Computed values

orthorhombic Zr2Hf6Ti (Amm2, #38) / AM05 / atomic volume: 21.1 Å³ per atom
rhombohedral Zn4Sc2YMg (R-3m, #166) / PBEsol / single-crystal elastic constant C33: 105.7 GPa / single-crystal elastic constant C44: 35.17 GPa / ν_VRH: 0.295
orthorhombic InNiMg (Pnma, #62), (010) surface plane, 10.7 Å slab / HSE03 (remark: doubtful: it includes the strain energy of another functional's geometry) / surface energy γ: 0.98 J m-2
tetragonal Ga2RhSc3 (P4/mmm, #123), (110) surface plane, 7.0 Å slab / PBEsol / work function Φ: 3.93 eV
tetragonal Sn4Ag3AuBa2 (P-4m2, #115), neutral vacant silver site (5-fold site), 30-atom cell, chemical potentials of the pure elements / r2SCAN / formation energy E_f: 0.68 eV
tetragonal RuNiLaBaO6 (I-4, #82), (100) surface plane, 8.3 Å slab / r2SCAN+rVV10 / highest spin magnetic moment among all atomic sites: 1.731 μB
L12 Pt3Cr, palladium at the chromium position, 12.5% Pd-doped / r2SCAN / cell length a: 3.899 Å / average bond length at the dopant site (12 nearest neighbors): 2.787 Å / lattice volume change on a per-atom basis: 0.237 %
tetragonal In2AuTi (P4/mmm, #123), neutral vacant gold site, supercell size: 32 atoms / r2SCAN+SOC / average DOS within approximately ±0.4 eV of the Fermi level: 0.577 states/eV per atom
tetragonal NiZrHf2 (P4/mmm, #123), (110) surface plane, 4.5 Å slab / HSE06 / average DOS within approximately ±0.2 eV of the Fermi level: 0.754 states/eV per atom
tetragonal In2Ba4O (I41/amd, #141), (001) surface plane, 22.8 Å slab / r2SCAN / work function Φ: 2.55 eV
cubic Mn4GeS8 (F-43m, #216), (001) surface plane, 13.9 Å slab / PBEsol+DMFT / max. long-lived d moment (PM state): 3.811 μB / highest instantaneous on-site magnetic moment of the d electrons: 3.947 μB
orthorhombic YbBr2 (Pbcn, #60), (110) surface plane, 10.1 Å slab / PBEsol / electron affinity χ: 2.85 eV
monoclinic Zn2CdMgSe4 (Cm, #8), (010) surface plane, 10.3 Å slab / r2SCAN+D3(BJ)-ATM / E_vac − E_VBM: 6.06 eV
orthorhombic SnZnAgZr (Pmmm, #47), cadmium at the tin position, substitution level 1/8 / PBEsol / energy of substitution: 0.80 eV
tetragonal ordered Hf0.5Ti0.5Ag5 (I4/mmm, #139) / r2SCAN / mass density: 10.29 g/cm^3 / average distance from each atom to its closest neighbor: 2.898 Å / cell length a: 4.140 Å / unit-cell parameter c: 24.58 Å / avg. distance from Hf to its 12 NNs: 2.939 Å / avg. distance from Ti to its 12 NNs: 2.939 Å
rhombohedral ZnCd7S7Te (R3m, #160), neutral sulfur self-interstitial, 48-atom cell, chemical potentials of the pure elements / r2SCAN+SOC (remark: doubtful: it includes the strain energy of another functional's geometry) / formation energy E_f: 0.75 eV